Computed values

Q: What does OFR2 give for NbS₂ (niobium disulphide) [R3̄m, rhombohedral] (+4.5% uniaxial strain along [1-100])?
A: The DOS within ~0.2 eV of E_F is 0.653 states/eV per atom and the mean Fermi speed is 4.094 10⁵ m/s.

Task: estimate the HSE12s result for Lu4ZrAg5 [P4/mmm].
Answer: DOS within ~0.2 eV of E_F 0.658 states/eV per atom

Q: What does GGA-PBEsol give for CuCo₂CrO₄ [C2/m, monoclinic] (+2.4% biaxial strain in the (001) plane, other dimensions held)?
A: The DOS within ~0.2 eV of E_F is 0.257 states/eV per atom, the spin polarization ratio near the Fermi energy is 9.18 %, the largest atomic spin magnetic moment is 3.385 Bohr magnetons, the energy relative to the unstrained structure is 17.29 meV per atom and the mean in-plane stress (negative in compression) is 11.29 GPa.

Task: estimate the r²SCAN result for MnFe₂CoNi [Fmm2, orthorhombic] (+1% uniaxial strain along [010]).
Answer: DOS within ~0.2 eV of E_F 0.967 states/eV per atom, spin polarization ratio near the Fermi energy 4.97 % and largest atomic spin magnetic moment 2.594 Bohr magnetons

Task: estimate the GGA-PBEsol result for NbMoAlC [P3̄m1, trigonal].
Answer: DOS within ~0.2 eV of E_F 0.383 states/eV per atom, G_VRH 125.8 GPa, modulus of elasticity (Hill average) 311.4 GPa, second-order elastic constant C11 347.2 GPa, second-order elastic constant C12 103.6 GPa and second-order elastic constant C13 138.2 GPa

Q: What does MS2 give for AlB2-type tantalum diboride?
A: The DOS within ~0.2 eV of E_F is 0.326 states/eV per atom and the mean Fermi speed is 9.062 10⁵ m/s.

Task: estimate the r²SCAN+rVV10 result for SnCd₄SSe₄ [R3m, rhombohedral].
Answer: DOS within ~0.2 eV of E_F 0.091 states/eV per atom

Task: estimate the r²SCAN result for Lu3NiGa2Mg3 [P-62m] (remark: doubtful).
Answer: DOS within ~0.2 eV of E_F 0.522 states/eV per atom

Task: estimate the r²SCAN result for La₃BiSe₂ [P3̄m1, trigonal] (+1.5% biaxial strain in the (0001) plane).
Answer: DOS within ~0.2 eV of E_F 0.499 states/eV per atom, energy relative to the unstrained structure 3.888 meV per atom and mean in-plane stress (negative in compression) 1.323 GPa

Q: What does optB88-vdW give for PtCuAl2 [Imm2] (on the lattice of NiCuAl2)?
A: The DOS within ~0.2 eV of E_F is 0.331 states/eV per atom and the mean Fermi speed is 7.529 10⁵ m/s.

Q: What does r²SCAN+D3(BJ) give for NbSn2S2Se4 [P3m1]?
A: The DOS within ~0.2 eV of E_F is 0.543 states/eV per atom.

Q: What does GGA-PBEsol give for SrFe2ZrO6 [P4/mmm]?
A: The DOS within ~0.2 eV of E_F is 0.524 states/eV per atom, the spin polarization ratio near the Fermi energy is -53.89 % and the largest atomic spin magnetic moment is 1.838 Bohr magnetons.

Task: estimate the LDA result for TiTaNbN₃ [P3m1, trigonal].
Answer: DOS within ~0.2 eV of E_F 0.443 states/eV per atom

Task: estimate the OFR2 result for MnAl6Ge2 [P-62m].
Answer: DOS within ~0.2 eV of E_F 0.339 states/eV per atom

Q: What does r²SCAN-L give for Sc2Cu2GeSiSb2 [P-4m2]?
A: The DOS within ~0.2 eV of E_F is 0.476 states/eV per atom.

Q: What does GGA-PBEsol give for Ti3Nb2Ru3 [Cmmm]?
A: The DOS within ~0.2 eV of E_F is 0.702 states/eV per atom.

Task: estimate the PBEsol+U+SOC result for CeSc₂In₃ [P4/mmm, tetragonal].
Answer: DOS within ~0.2 eV of E_F 1.709 states/eV per atom

Q: What does rev-vdW-DF2 give for CrFe₂Ni₅ [I4/mmm, tetragonal] (remark: doubtful)?
A: The DOS within ~0.2 eV of E_F is 0.955 states/eV per atom, the spin polarization ratio near the Fermi energy is -58.74 % and the largest atomic spin magnetic moment is 2.502 Bohr magnetons.

Q: What does r²SCAN+D3(BJ) give for ReSTe [P6₃mc, hexagonal]?
A: The DOS within ~0.2 eV of E_F is 0.764 states/eV per atom, the G_VRH is 26.75 GPa, the modulus of elasticity (Hill average) is 67.89 GPa, the second-order elastic constant C11 is 117.0 GPa, the second-order elastic constant C12 is 25.95 GPa and the second-order elastic constant C13 is 29.34 GPa.

Task: estimate the GGA-PBEsol result for RuFe₂ZnC [P4/mmm, tetragonal] (+3.6% uniaxial strain along [001]).
Answer: DOS within ~0.2 eV of E_F 0.698 states/eV per atom, spin polarization ratio near the Fermi energy -45.67 %, largest atomic spin magnetic moment 1.880 Bohr magnetons, magnetocrystalline anisotropy energy (MAE, easy axis positive) 0.281 meV per atom, magnetocrystalline anisotropy energy density (positive for an easy axis) 3.912 MJ/m³ and μ_orb of the most magnetic element 0.060 Bohr magnetons

Q: What does vdW-DF-cx give for NbMo₂Se₂Te₄ [P3m1, trigonal]?
A: The DOS within ~0.2 eV of E_F is 0.520 states/eV per atom.

Task: estimate the GGA-PBEsol result for SrHg₂Ga₂ [P4/nmm, tetragonal] (+2% biaxial strain in the (110) plane, other dimensions held) (remark: doubtful).
Answer: DOS within ~0.2 eV of E_F 0.356 states/eV per atom

Task: estimate the vdW-DF2 result for Li₄FeN₂ (lithium nitridoferrate(II)) [Immm, orthorhombic] (remark: doubtful: this method may have relaxed the cell to another structure than the given one).
Answer: DOS within ~0.2 eV of E_F 0.413 states/eV per atom, spin polarization ratio near the Fermi energy 35.31 % and largest atomic spin magnetic moment 1.689 Bohr magnetons

Q: What does optB88-vdW give for RhNi₂Cu₂Al₅ [P4mm, tetragonal]?
A: The DOS within ~0.2 eV of E_F is 0.347 states/eV per atom.